DFT results

Calculations on Rb3CrF6 [Fm-3m] with constrained RPA (on PBEsol's bands without spin) yield a cRPA Hubbard U for the frontier d bands of 6.7 eV, a Hund's exchange JH of the frontier d bands from constrained RPA of 0.52 eV, a cRPA U/W ratio of the frontier d bands of 55.10 and an energy needed to transfer an electron from one ion to another, normalized by its orbitals' broadening from hopping of 69.52. Calculations on monoclinic ferrous chloride [C2/m, #12] (bands: r2scan) with constrained RPA (on r2SCAN's bands without spin) yield a cRPA Hubbard U for the frontier d bands of 5.3 eV, a Hund's exchange JH of the frontier d bands from constrained RPA of 0.56 eV and a cRPA U/W ratio of the frontier d bands of 1.96. Calculations on monoclinic CuMgF4 [P2_1/c, #14] (bands: r2scan) with constrained RPA (on r2SCAN's bands without spin) yield a cRPA Hubbard U for the frontier d bands of 2.9 eV, a cRPA U/W ratio of the frontier d bands of 7.57 and an energy needed to transfer an electron from one ion to another, normalized by its orbitals' broadening from hopping of 8.62. Calculations on cubic Li4CrF7 [F-43m, #216] with constrained RPA (on PBEsol's bands without spin) yield a cRPA Hubbard U for the frontier d bands of 7.3 eV, a Hund's exchange JH of the frontier d bands from constrained RPA of 0.52 eV, a cRPA U/W ratio of the frontier d bands of 67.36 and an energy needed to transfer an electron from one ion to another, normalized by its orbitals' broadening from hopping of 73.90. Calculations on Rb2KCoF6 [Immm] (bands: r2scan) with constrained RPA (on r2SCAN's bands without spin) yield a cRPA Hubbard U for the frontier d bands of 6.8 eV, a Hund's exchange JH of the frontier d bands from constrained RPA of 0.53 eV and a cRPA U/W ratio of the frontier d bands of 2.44. Calculations on MoNBr2 [Ama2] with constrained RPA (on PBEsol's bands without spin) yield a cRPA Hubbard U for the frontier d bands of 2.3 eV, a Hund's exchange JH of the frontier d bands from constrained RPA of 0.22 eV, a cRPA U/W ratio of the frontier d bands of 0.45 and an energy needed to transfer an electron from one ion to another, normalized by its orbitals' broadening from hopping of 4.48. With constrained RPA (on PBEsol's bands without spin), we obtain for tetragonal MnB2O4 [I-4, #82] a cRPA Hubbard U for the frontier d bands of 5.4 eV, a Hund's exchange JH of the frontier d bands from constrained RPA of 0.53 eV, a cRPA U/W ratio of the frontier d bands of 3.63 and an energy needed to transfer an electron from one ion to another, normalized by its orbitals' broadening from hopping of 11.08. Calculations on CaCuHgF7 [R-3] with constrained RPA (on PBEsol's bands without spin) yield a cRPA Hubbard U for the frontier d bands of 3.1 eV, a Hund's exchange JH of the frontier d bands from constrained RPA of 0.38 eV, a cRPA U/W ratio of the frontier d bands of 8.53 and an energy needed to transfer an electron from one ion to another, normalized by its orbitals' broadening from hopping of 7.84. With constrained RPA (on r2SCAN's bands without spin), we obtain for orthorhombic LiMnSi2O6 [Cmce, #64] (bands: r2scan) a cRPA Hubbard U for the frontier d bands of 5.2 eV, a Hund's exchange JH of the frontier d bands from constrained RPA of 0.47 eV, a cRPA U/W ratio of the frontier d bands of 4.12 and an energy needed to transfer an electron from one ion to another, normalized by its orbitals' broadening from hopping of 14.47. With constrained RPA (on PBEsol's bands without spin), we obtain for RbFeF3 [Cmmm] a cRPA Hubbard U for the frontier d bands of 7.1 eV, a Hund's exchange JH of the frontier d bands from constrained RPA of 0.61 eV, a cRPA U/W ratio of the frontier d bands of 3.19 and an energy needed to transfer an electron from one ion to another, normalized by its orbitals' broadening from hopping of 6.23. Calculations on layered perovskite Sr2VO4 with constrained RPA (on PBEsol's bands without spin) yield a cRPA Hubbard U for the frontier d bands of 3.3 eV, a Hund's exchange JH of the frontier d bands from constrained RPA of 0.38 eV, a cRPA U/W ratio of the frontier d bands of 1.44 and an energy needed to transfer an electron from one ion to another, normalized by its orbitals' broadening from hopping of 1.41. Calculations on beta-potassium tetrafluoroargentate(II) (bands: r2scan) with constrained RPA (on r2SCAN's bands without spin) yield a cRPA Hubbard U for the frontier d bands of 3.0 eV, a cRPA U/W ratio of the frontier d bands of 6.50 and an energy needed to transfer an electron from one ion to another, normalized by its orbitals' broadening from hopping of 6.57. With constrained RPA (on r2SCAN's bands without spin), we obtain for CrVO5 [P4/n] (bands: r2scan) a cRPA Hubbard U for the frontier d bands of 2.3 eV, a cRPA U/W ratio of the frontier d bands of 2.27 and an energy needed to transfer an electron from one ion to another, normalized by its orbitals' broadening from hopping of 2.51. With constrained RPA (on r2SCAN's bands without spin), we obtain for beta-titanium trichloride (bands: r2scan) a cRPA Hubbard U for the frontier d bands of 4.6 eV, a Hund's exchange JH of the frontier d bands from constrained RPA of 0.39 eV, a cRPA U/W ratio of the frontier d bands of 1.26 and an energy needed to transfer an electron from one ion to another, normalized by its orbitals' broadening from hopping of 1.72. With constrained RPA (on PBEsol's bands without spin), we obtain for monoclinic copper metasilicate [C2/c, #15] a cRPA Hubbard U for the frontier d bands of 2.8 eV, a cRPA U/W ratio of the frontier d bands of 2.07 and an energy needed to transfer an electron from one ion to another, normalized by its orbitals' broadening from hopping of 2.30. With constrained RPA (on PBEsol's bands without spin), we obtain for VCl2 [Fd-3m] a cRPA Hubbard U for the frontier d bands of 3.2 eV, a Hund's exchange JH of the frontier d bands from constrained RPA of 0.40 eV, a cRPA U/W ratio of the frontier d bands of 2.08 and an energy needed to transfer an electron from one ion to another, normalized by its orbitals' broadening from hopping of 2.61. With constrained RPA (on r2SCAN's bands without spin), we obtain for tetragonal Cs2CuF4 [I4/mmm, #139] (bands: r2scan) a cRPA Hubbard U for the frontier d bands of 8.0 eV, a Hund's exchange JH of the frontier d bands from constrained RPA of 0.60 eV, a cRPA U/W ratio of the frontier d bands of 4.08 and an energy needed to transfer an electron from one ion to another, normalized by its orbitals' broadening from hopping of 4.17. With constrained RPA (on r2SCAN's bands without spin), we obtain for monoclinic TiIBr2 [C2/m, #12] (bands: r2scan) a cRPA Hubbard U for the frontier d bands of 3.3 eV, a Hund's exchange JH of the frontier d bands from constrained RPA of 0.39 eV, a cRPA U/W ratio of the frontier d bands of 4.97 and an energy needed to transfer an electron from one ion to another, normalized by its orbitals' broadening from hopping of 2.85.